Computed values

With DFT-PBEsol, we obtain for Ag₂Bi₂SeS₃ (R3̄m) a D_calc of 7.654 g/cc, an avg. NN distance r_NN of 2.755 angstrom, an a-axis lattice constant of 8.055 angstrom, a c of 18.74 angstrom, an average distance from Se to its 6 nearest neighbors of 2.806 angstrom and an average distance from S to its 6 nearest neighbors of 2.801 angstrom.
Calculations on In₅GaAs₃P₃ (Pm) with DFT (LDA) yield a D_calc of 5.285 g/cc, an avg. NN distance r_NN of 2.496 angstrom, an a-axis lattice constant of 7.180 angstrom, a unit-cell parameter b of 4.147 angstrom, a c of 10.15 angstrom and a β angle of the conventional unit cell of 90.15 deg.
With DFT (r2SCAN), we obtain for Sc3Ga5BAl3N12 (P31m) a D_calc of 4.540 g/cc, an avg. NN distance r_NN of 1.874 angstrom, an a-axis lattice constant of 5.518 angstrom, a c of 10.31 angstrom, an average distance from Ga to its 4 nearest neighbors of 1.974 angstrom and an average distance from B to its 4 nearest neighbors of 1.666 angstrom.
With DFT-PBEsol, we obtain for the calcium tin telluride CaSn₃Te₄ (Pm3̄m) a D_calc of 6.023 g/cc, an avg. NN distance r_NN of 3.150 angstrom, an a-axis lattice constant of 6.299 angstrom, an average distance from Sn to its 6 nearest neighbors of 3.150 angstrom and an average distance from Ca to its 6 nearest neighbors of 3.150 angstrom.
Calculations on the La-Ac compound La₃Ac (Pm3̄m) with DFT (r2SCAN) yield a D_calc of 6.830 g/cc, an avg. NN distance r_NN of 3.811 angstrom, an a-axis lattice constant of 5.389 angstrom, an average distance from Ac to its 12 nearest neighbors of 3.811 angstrom and an average distance from La to its 12 nearest neighbors of 3.811 angstrom.
Calculations on InGaAl₄As₄Sb₂ (Cm) with DFT-PBEsol yield a D_calc of 4.518 g/cc, an avg. NN distance r_NN of 2.504 angstrom, an a-axis lattice constant of 7.208 angstrom, a unit-cell parameter b of 12.53 angstrom, a c of 7.208 angstrom and a β angle of the conventional unit cell of 109.4 deg.
Calculations on Sc₄InGa₂AlN₈ (Cm) with DFT-PBEsol yield a D_calc of 5.611 g/cc, an avg. NN distance r_NN of 2.145 angstrom, an a-axis lattice constant of 20.19 angstrom, a unit-cell parameter b of 3.113 angstrom, a c of 5.417 angstrom and a β angle of the conventional unit cell of 95.07 deg.
With DFT-PBE, we obtain for InAlS3 (R3c) a D_calc of 3.966 g/cc, an avg. NN distance r_NN of 2.444 angstrom, an a-axis lattice constant of 6.368 angstrom, a c of 17.02 angstrom and an average distance from Al to its 6 nearest neighbors of 2.465 angstrom.